Computed values

crystal  space group  case  functional  result  measured
ZnK₂Cs₂P₂  R3̄m, #166  -  r2SCAN+rVV10  D_calc 2.97 g cm⁻³; energy relative to the most stable decomposition products 26 meV atom⁻¹; E_coh 2.24 eV per atom  -
half-Heusler PdYSb  F4̄3m, #216  -  DFT (r2SCAN)  D_calc 7.41 g cm⁻³; energy relative to the most stable decomposition products -141 meV atom⁻¹; E_coh 4.83 eV per atom  -
SrRaNH  R3̄m, #166  -  r2SCAN+rVV10  D_calc 6.23 g cm⁻³; energy relative to the most stable decomposition products 14 meV atom⁻¹; E_coh 3.35 eV per atom  -
TcBe2  P-62m  -  DFT (r2SCAN)  D_calc 5.91 g cm⁻³; energy relative to the most stable decomposition products 781 meV atom⁻¹; E_coh 4.26 eV per atom; density of states at the Fermi level 0.63 per eV per atom  -
LiSbSCl2  Cmcm  -  r2SCAN+rVV10  D_calc 3.54 g cm⁻³; energy relative to the most stable decomposition products 50 meV atom⁻¹; E_coh 3.23 eV per atom  -
BeSrSi  P6₃/mmc, #194  -  DFT (r2SCAN)  D_calc 3.19 g cm⁻³; energy relative to the most stable decomposition products 35 meV atom⁻¹; density of states at the Fermi level 0.21 per eV per atom  -
sodium nitrate  Ama2, #40  -  DFT (r2SCAN)  D_calc 2.29 g cm⁻³; E_coh 3.85 eV per atom  NaNO3 (R-3c): density 2.257 g/cm³ (trigonal), cohesive energy 1795.4 kJ/mol (enthalpy of atomisation at 298.15 K)
TlNa₂  Cmcm, #63  -  DFT (r2SCAN)  D_calc 4.97 g cm⁻³; energy relative to the most stable decomposition products 10 meV atom⁻¹; E_coh 1.54 eV per atom; density of states at the Fermi level 0.38 per eV per atom  -
potassium tetrachloroplatinate  P4/mmm, #123  -  DFT (r2SCAN)  D_calc 3.38 g cm⁻³; energy relative to the most stable decomposition products -6 meV atom⁻¹; E_coh 3.38 eV per atom  density 3.305 g/cm³
Bi2Po2Te  P-3m1  -  rev-vdW-DF2  D_calc 8.64 g cm⁻³; energy relative to the most stable decomposition products 11 meV atom⁻¹  -
CdAgTaTi₂  I4mm, #107  -  DFT (r2SCAN)  D_calc 9.27 g cm⁻³; energy relative to the most stable decomposition products 31 meV atom⁻¹; E_coh 4.28 eV per atom; density of states at the Fermi level 0.83 per eV per atom  -
double perovskite Cs2AgInF6  Fm-3m  -  r2SCAN+rVV10  D_calc 5.51 g cm⁻³; energy relative to the most stable decomposition products -24 meV atom⁻¹; E_coh 3.95 eV per atom  -
sodium hydride  F4̄3m, #216  -  DFT (r2SCAN)  D_calc 1.14 g cm⁻³; energy relative to the most stable decomposition products 69 meV atom⁻¹; E_coh 1.93 eV per atom  NaH (Fm-3m): cohesive energy 91.7 kcal/mol (atomization energy per formula unit); NaH (rock-salt, Fm-3m): density 1.4 g/cm³
scandium oxyhydroxide  P6₃mc, #186  no spin  r2SCAN+D4  D_calc 3.10 g cm⁻³  ScO(OH) (orthorhombic, Cmcm): density 3020 kg/m³
pyrite-type tin dioxide  Pa3̄, #205  -  DFT (r2SCAN)  D_calc 7.54 g cm⁻³; energy relative to the most stable decomposition products 99 meV atom⁻¹; E_coh 4.75 eV per atom  SnO2 (P42/mnm): cohesive energy 1381.1 kJ/mol, or 4.7714 eV per atom (enthalpy of atomisation at 298.15 K); SnO2 (cassiterite, P42/mnm): density 6.99 g/cm³ (gem-quality mineral)
MgAlSbTe  Pmn21  -  r2SCAN+rVV10  D_calc 4.00 g cm⁻³; energy relative to the most stable decomposition products 49 meV atom⁻¹; E_coh 3.30 eV per atom  -
NbTiLiN₃  Imm2, #44  -  DFT (r2SCAN)  D_calc 5.44 g cm⁻³; energy relative to the most stable decomposition products 10 meV atom⁻¹; E_coh 5.95 eV per atom; density of states at the Fermi level 0.21 per eV per atom  -
TeI₂Br  C2/m, #12  -  r2SCAN+D4  D_calc 4.41 g cm⁻³; energy relative to the most stable decomposition products 76 meV atom⁻¹  -
K2TaSbO6  R3  -  DFT (r2SCAN)  D_calc 5.14 g cm⁻³; energy relative to the most stable decomposition products 58 meV atom⁻¹; E_coh 5.22 eV per atom  -
Ga₃KGe  I4mm, #107  -  DFT (r2SCAN)  D_calc 4.92 g cm⁻³; energy relative to the most stable decomposition products 33 meV atom⁻¹; E_coh 2.84 eV per atom; density of states at the Fermi level 0.20 per eV per atom  -
Th₂BaSb₄Te₂  I4/mmm, #139  -  r2SCAN+rVV10  D_calc 7.67 g cm⁻³; energy relative to the most stable decomposition products 80 meV atom⁻¹; E_coh 4.57 eV per atom; density of states at the Fermi level 0.29 per eV per atom  -
SnHg₃  Pm3̄m, #221  -  DFT (PBEsol)  D_calc 12.63 g cm⁻³; density of states at the Fermi level 0.48 per eV per atom  -
AlRh₂Mg  P4/mmm, #123  -  DFT (r2SCAN)  D_calc 7.65 g cm⁻³; energy relative to the most stable decomposition products -13 meV atom⁻¹; density of states at the Fermi level 0.27 per eV per atom  -
potassium niobate  R3, #146  -  DFT (r2SCAN)  D_calc 4.00 g cm⁻³; energy relative to the most stable decomposition products 59 meV atom⁻¹; E_coh 5.88 eV per atom  KNbO3 (orthorhombic, Amm2): density 4.621 g/cm³ (single crystal)
Co2Si-type distrontium germanide  -  -  r2SCAN+rVV10  D_calc 4.14 g cm⁻³; energy relative to the most stable decomposition products -63 meV atom⁻¹; E_coh 3.31 eV per atom  -
BiTlCs₂Br₆  P2₁/c, #14  -  r2SCAN+rVV10  D_calc 4.84 g cm⁻³; energy relative to the most stable decomposition products 18 meV atom⁻¹; E_coh 2.92 eV per atom  -
AlB2-type niobium diboride  P6/mmm, #191  -  DFT (r2SCAN)  D_calc 6.87 g cm⁻³; E_coh 7.03 eV per atom; density of states at the Fermi level 0.33 per eV per atom  density 6.97 g/cm³ (hexagonal), cohesive energy 6.943 eV per atom (derived from formation enthalpy at 298 K)
CuBaSb  P6₃/mmc, #194  -  r2SCAN+rVV10  D_calc 6.22 g cm⁻³; energy relative to the most stable decomposition products -22 meV atom⁻¹; E_coh 3.89 eV per atom; density of states at the Fermi level 0.06 per eV per atom  -
ZnMgSe₂  I4̄2d, #122  -  r2SCAN+rVV10  D_calc 4.25 g cm⁻³; energy relative to the most stable decomposition products 25 meV atom⁻¹; E_coh 3.35 eV per atom  -
Pd₂CaGe₂  I4/mmm, #139  -  DFT (r2SCAN)  D_calc 7.05 g cm⁻³; energy relative to the most stable decomposition products -26 meV atom⁻¹; E_coh 4.34 eV per atom; density of states at the Fermi level 0.50 per eV per atom  -
Pb₂CN₂S  C2/m, #12  -  r2SCAN+rVV10  D_calc 6.71 g cm⁻³; E_coh 4.60 eV per atom  -
BePtPd  P4/mmm, #123  -  DFT (r2SCAN)  D_calc 13.69 g cm⁻³; energy relative to the most stable decomposition products 8 meV atom⁻¹; E_coh 5.07 eV per atom; density of states at the Fermi level 0.36 per eV per atom  -